DFT results

At the r2SCAN+rVV10 level, Ba2YO3 [P4/nmm, #129] (remark: the magnetic order is undecided) shows a largest local moment of 0.08 μ_B, a magnetization of 0.07 T and a Fermi-level spin polarization magnitude of 58 %. According to r2SCAN meta-GGA, Rh4Pd2Pt [R-3m, #166] (remark: the magnetic order is undecided) has a largest local moment of 0.11 μ_B, a magnetization of 0.07 T, a Fermi-level spin polarization magnitude of 5 % and an energy gain of the FM state over the most stable alternative spin configuration of 0.0 meV per magnetic atom. At the r2SCAN+rVV10 level, BiNiFeSbS2 [P2_1, #4] shows a largest local moment of 2.36 μ_B, a magnetization of 0.00 T, a Fermi-level spin polarization magnitude of 0.00 % and an energy gain of the FM state over the most stable alternative spin configuration of -28 meV per magnetic atom. According to r2SCAN meta-GGA, TiCoRu2Al2 [P3m1] (remark: the magnetic order is undecided) has a largest local moment of 0.44 μ_B, a magnetization of 0.00 T, a Fermi-level spin polarization magnitude of 0.00 % and an energy gain of the FM state over the most stable alternative spin configuration of -3 meV per magnetic atom.